With DFT (r2SCAN), we obtain for the Al-Al pair (Al on Ir's site) in Ir (space group Fm-3m) (108-site supercell) (remark: this method missed its lab check on indium's pairs in Cu and Ag) a binding energy (of the most stable configuration found, positive if they attract) of -0.063 eV. Calculations on Li adatom on a free-standing 1T-HfSe2 monolayer with a nearest-neighbour Se divacancy across the layer, one vacancy in the top and one in the bottom face with r2SCAN+rVV10 (remark: this method missed its lab check; the empty opening is metastable) yield a binding energy (at its deepest site, against the free atom, positive if bound) of 2.40 eV, an energy relative to the free atom (at the transition state for passing through) of -1.09 eV, an energy relative to bulk Li (at its deepest site) of -0.78 eV, an energy relative to bulk Li (at the transition state for passing through) of 0.53 eV, an energy relative to an adatom on the pristine sheet (at its deepest site) of 0.28 eV and an energy relative to an adatom on the pristine sheet (at the transition state for passing through) of 1.60 eV. With PBEsol on rescaled r2SCAN geometries, we obtain for the H_i-O_i defect pair in aluminium (Al) (space group Fm-3m, cubic) (supercell of 108 sites, d(H–O) = 3.43 Å, no host neighbors in common, CN(H–Al) = 4, CN(O–Al) = 4) (remark: not checked against measurements; takes r2SCAN's k-mesh correction, which is too large for this functional) a binding energy (positive if they attract) of 0.015 eV. Calculations on a lone Ag atom on free-standing graphene with a single C vacancy, strained by +4% biaxially with rev-vdW-DF2 on r2SCAN+rVV10 geometries (remark: the same calculation in r2SCAN+rVV10 missed its lab check) yield a binding energy (at its deepest site, against the free atom, positive if bound) of 2.68 eV, an energy relative to the free atom (at the transition state for passing through) of -1.05 eV, an energy relative to an adatom on the pristine sheet (at its deepest site) of -2.50 eV and an energy relative to an adatom on the pristine sheet (at the transition state for passing through) of -0.87 eV. With RPBE on rescaled r2SCAN geometries, we obtain for the substitutional-interstitial Al-H pair (Al on the Cu site) in copper (Cu) (space group Fm-3m, cubic) (108-atom host supercell) (remark: not checked against measurements) a binding energy (of the most stable configuration found, positive if they attract) of 0.006 eV. With RPBE on r2SCAN+rVV10 geometries, we obtain for W single atom on free-standing 1L h-BN with a four-atom vacancy cluster (one N plus three neighbours) whose 6 rim atoms are substituted by O (remark: the same calculation in r2SCAN+rVV10 missed its lab check) a binding energy (at its deepest site, against the free atom, positive if bound) of -0.18 eV, an energy relative to the free atom (at the transition state for passing through) of 1.85 eV, an energy relative to an adatom on the pristine sheet (at its deepest site) of 0.07 eV and an energy relative to an adatom on the pristine sheet (at the transition state for passing through) of 1.74 eV. Calculations on a single Na atom on unsupported pristine monolayer hexagonal BN at 6% equibiaxial tensile strain with HSE06+rVV10 on r2SCAN+rVV10 geometries (remark: the same calculation in r2SCAN+rVV10 missed its lab check) yield a binding energy (at its deepest site, against the free atom, positive if bound) of 0.14 eV and an energy relative to the free atom (at the transition state for passing through) of 6.70 eV. With RPBE on r2SCAN+rVV10 geometries, we obtain for single Li atom on freestanding monolayer 1H-WSe2 with an O_Se substitutional defect in the upper face (remark: the same calculation in r2SCAN+rVV10 missed its lab check) a binding energy (at its deepest site, against the free atom, positive if bound) of 1.16 eV, an energy relative to the free atom (at the transition state for passing through) of 2.73 eV, an energy relative to an adatom on the pristine sheet (at its deepest site) of -0.47 eV and an energy relative to an adatom on the pristine sheet (at the transition state for passing through) of 3.42 eV. Calculations on Zr single atom on free-standing 1L 1H-MoS2 with three S column vacancies about one ring with HSE06+rVV10 on r2SCAN+rVV10 geometries (remark: the same calculation in r2SCAN+rVV10 missed its lab check) yield a binding energy (at its deepest site, against the free atom, positive if bound) of 7.70 eV, an energy relative to the free atom (at the transition state for passing through) of -5.44 eV, an energy relative to an adatom on the pristine sheet (at its deepest site) of -4.57 eV and an energy relative to an adatom on the pristine sheet (at the transition state for passing through) of -2.31 eV. With RPBE on r2SCAN+rVV10 geometries, we obtain for single Co atom on unsupported 1H-phase WSe2 monolayer with a pore left by removing one W and its full shell of six Se (remark: the same calculation in r2SCAN+rVV10 missed its lab check; the empty opening is metastable) a binding energy (at its deepest site, against the free atom, positive if bound) of 4.50 eV and an energy relative to an adatom on the pristine sheet (at its deepest site) of -3.20 eV. Calculations on one nickel atom on an unsupported GaS monolayer with one sulfur vacancy on the upper side with RPBE on r2SCAN+rVV10 geometries (remark: the same calculation in r2SCAN+rVV10 missed its lab check) yield a binding energy (at its deepest site, against the free atom, positive if bound) of 4.63 eV and an energy relative to the free atom (at the transition state for passing through) of -1.86 eV. With RPBE on r2SCAN+rVV10 geometries, we obtain for single Ca adatom on a free-standing h-BN monolayer containing a single B vacancy (remark: the same calculation in r2SCAN+rVV10 missed its lab check) a binding energy (at its deepest site, against the free atom, positive if bound) of 6.64 eV, an energy relative to the free atom (at the transition state for passing through) of -3.48 eV, an energy relative to an adatom on the pristine sheet (at its deepest site) of -6.73 eV and an energy relative to an adatom on the pristine sheet (at the transition state for passing through) of -3.58 eV. With HSE06+rVV10 on r2SCAN+rVV10 geometries, we obtain for single W atom on free-standing graphene with a six-atom vacancy (one ring removed) whose 6 edge atoms are substituted by N (remark: the same calculation in r2SCAN+rVV10 missed its lab check) a binding energy (at its deepest site, against the free atom, positive if bound) of 5.62 eV and an energy relative to an adatom on the pristine sheet (at its deepest site) of -5.06 eV. Calculations on single Mo atom on free-standing monolayer 1H-WSe2 with a single W vacancy with HSE06+rVV10 on r2SCAN+rVV10 geometries (remark: the same calculation in r2SCAN+rVV10 missed its lab check) yield a binding energy (at its deepest site, against the free atom, positive if bound) of 12.59 eV, an energy relative to the free atom (at the transition state for passing through) of -4.20 eV, an energy relative to an adatom on the pristine sheet (at its deepest site) of -11.84 eV and an energy relative to an adatom on the pristine sheet (at the transition state for passing through) of -3.44 eV. Calculations on Cu single atom on free-standing 1L h-BN with a four-atom vacancy cluster (one N plus three neighbours) whose 6 rim atoms are substituted by O with HSE06+rVV10 on r2SCAN+rVV10 geometries (remark: the same calculation in r2SCAN+rVV10 missed its lab check) yield a binding energy (at its deepest site, against the free atom, positive if bound) of 0.23 eV, an energy relative to the free atom (at the transition state for passing through) of 0.26 eV, an energy relative to an adatom on the pristine sheet (at its deepest site) of 0.02 eV and an energy relative to an adatom on the pristine sheet (at the transition state for passing through) of 0.51 eV. Calculations on one Pt atom on free-standing monolayer h-BN with a divacancy with r2SCAN+rVV10 (remark: this method missed its lab check) yield a binding energy (at its deepest site, against the free atom, positive if bound) of 8.55 eV, an energy relative to the free atom (at the transition state for passing through) of -8.15 eV, an energy relative to bulk Pt (at its deepest site) of -2.44 eV, an energy relative to bulk Pt (at the transition state for passing through) of -2.04 eV, an energy relative to an adatom on the pristine sheet (at its deepest site) of -6.85 eV and an energy relative to an adatom on the pristine sheet (at the transition state for passing through) of -6.45 eV. Calculations on isolated Pt atom on substrate-free 1H-WSe2 single layer with two side-by-side through-thickness Se divacancies with RPBE on r2SCAN+rVV10 geometries (remark: the same calculation in r2SCAN+rVV10 missed its lab check) yield a binding energy (at its deepest site, against the free atom, positive if bound) of 4.55 eV, an energy relative to the free atom (at the transition state for passing through) of -3.41 eV, an energy relative to an adatom on the pristine sheet (at its deepest site) of -2.82 eV and an energy relative to an adatom on the pristine sheet (at the transition state for passing through) of -1.67 eV. Calculations on single Nb atom on free-standing graphene with a C monovacancy whose 3 edge atoms are substituted by N with HSE06+rVV10 on r2SCAN+rVV10 geometries (remark: the same calculation in r2SCAN+rVV10 missed its lab check) yield a binding energy (at its deepest site, against the free atom, positive if bound) of 5.81 eV and an energy relative to an adatom on the pristine sheet (at its deepest site) of -4.61 eV. Calculations on one Au atom adsorbed on 4% biaxially tensile-strained free-standing monolayer h-BN with a single B vacancy with rev-vdW-DF2 on r2SCAN+rVV10 geometries (remark: the same calculation in r2SCAN+rVV10 missed its lab check) yield a binding energy (at its deepest site, against the free atom, positive if bound) of 4.22 eV, an energy relative to the free atom (at the transition state for passing through) of -3.69 eV, an energy relative to an adatom on the pristine sheet (at its deepest site) of -3.78 eV and an energy relative to an adatom on the pristine sheet (at the transition state for passing through) of -3.25 eV. With RPBE on r2SCAN+rVV10 geometries, we obtain for single Li atom on free-standing graphene with a six-atom vacancy (one ring removed) whose 6 edge atoms are substituted by O (remark: the same calculation in r2SCAN+rVV10 missed its lab check) a binding energy (at its deepest site, against the free atom, positive if bound) of 1.58 eV and an energy relative to an adatom on the pristine sheet (at its deepest site) of -0.55 eV. With rev-vdW-DF2 on r2SCAN+rVV10 geometries, we obtain for one molybdenum atom on a free-standing graphene sheet with a double-vacancy defect (remark: the same calculation in r2SCAN+rVV10 missed its lab check) a binding energy (at its deepest site, against the free atom, positive if bound) of 6.83 eV, an energy relative to the free atom (at the transition state for passing through) of -5.10 eV, an energy relative to an adatom on the pristine sheet (at its deepest site) of -6.48 eV and an energy relative to an adatom on the pristine sheet (at the transition state for passing through) of -4.75 eV. With rev-vdW-DF2 on r2SCAN+rVV10 geometries, we obtain for single Mo atom on suspended single-layer 1H-WS2 with one V_S in the top face (remark: the same calculation in r2SCAN+rVV10 missed its lab check) a binding energy (at its deepest site, against the free atom, positive if bound) of 4.08 eV, an energy relative to the free atom (at the transition state for passing through) of 0.50 eV, an energy relative to an adatom on the pristine sheet (at its deepest site) of -3.10 eV and an energy relative to an adatom on the pristine sheet (at the transition state for passing through) of 1.48 eV. With r2SCAN+rVV10, we obtain for one W atom on free-standing monolayer 1H-WSe2 with O in place of one Se of the upper face (remark: this method missed its lab check; a lower state that displaces an atom of the sheet isn't counted) a binding energy (at its deepest site, against the free atom, positive if bound) of 3.32 eV, an energy relative to bulk W (at its deepest site) of 5.04 eV and an energy relative to an adatom on the pristine sheet (at its deepest site) of -2.14 eV. Calculations on single Pt atom on suspended single-layer 1H-MoSe2 with one V_Se in the top face with RPBE on r2SCAN+rVV10 geometries (remark: the same calculation in r2SCAN+rVV10 missed its lab check) yield a binding energy (at its deepest site, against the free atom, positive if bound) of 4.68 eV, an energy relative to the free atom (at the transition state for passing through) of -0.14 eV, an energy relative to an adatom on the pristine sheet (at its deepest site) of -2.65 eV and an energy relative to an adatom on the pristine sheet (at the transition state for passing through) of 1.90 eV.